{"formula": "La3AuS6", "sg": "#2", "xc": "GGA-PBEsol", "enthalpy of formation [eV atom⁻¹]": -1.65}
{"formula": "Fe3Al", "sg": "P63/mmc", "case": "(10-10) surface, 8.8 Å film", "xc": "LDA", "theoretical band-gap energy [eV]": 0.00, "measured": "bulk Fe3Al (Fm-3m): band gap 0 eV (metallic, no gap)"}
{"formula": "CaMnF6 (010) surface", "sg": "#12", "case": "d_slab = 14.3 Å", "xc": "r²SCAN", "surface formation energy [J m-2]": 0.64}
{"formula": "Ga4Al2AsSb5", "sg": "#5", "xc": "r²SCAN", "enthalpy of formation [eV atom⁻¹]": -0.27}
{"formula": "GaAl2B2N5", "sg": "#44", "case": "substitutional zinc impurity at the gallium site, 1 out of 5", "xc": "r²SCAN", "lattice constant a [Å]": 2.851, "lattice constant b [Å]": 14.26, "unit-cell parameter c [Å]": 4.240, "mean dopant–neighbour distance over the 4 closest atoms [Å]": 1.975, "change in cell volume per atom [%]": -0.075}
{"formula": "Hf2TaS4Se2", "sg": "#2", "case": "substitutional antimony impurity at the selenium site, 1 out of 8", "xc": "rVV10", "remark": "doubtful: the cell isn't fully relaxed", "ΔE_sub [eV]": 2.33}
{"formula": "Ge11Si", "sg": "R3", "case": "neutral Ge vacancy (site 3 of 7), 48-atom cell, Si-rich", "xc": "GGA-PBEsol", "E_f [eV]": 2.38}
{"formula": "Ni2ZnAl2", "sg": "#164", "xc": "HSE06", "theoretical band-gap energy [eV]": 0.00}
{"formula": "ordered TaW0.2Mo0.8", "sg": "#123", "xc": "SevenNet-l3i5 (machine-learned potential)", "Hill shear modulus [GPa]": 54.30, "Hill-averaged Young's modulus [GPa]": 151.4, "elastic constant C11 [GPa]": 304.9, "elastic constant C12 [GPa]": 205.0, "elastic constant C13 [GPa]": 204.2, "elastic constant C33 [GPa]": 304.7}
{"formula": "ordered In0.375Al0.625P", "sg": "#160", "case": "neutral native aluminum interstitial, 48 atoms per supercell", "xc": "TM", "remark": "doubtful", "net spin magnetisation per cell [μB]": 0.135, "highest spin magnetic moment among all atomic sites [μB]": 0.004}
{"formula": "NiSn2", "sg": "#225", "case": "neutral nickel monovacancy, in the nickel-rich limit, using a cell of 24 atoms", "xc": "HSE06", "remark": "doubtful: it includes the strain energy of another functional's geometry", "E_f [eV]": 1.11}
{"formula": "Cu2ZnGeS2Te2", "sg": "#42", "case": "neutral zinc-on-germanium antisite, supercell size: 32 atoms, reference: pure elements", "xc": "GGA-PBEsol", "E_f [eV]": -0.68}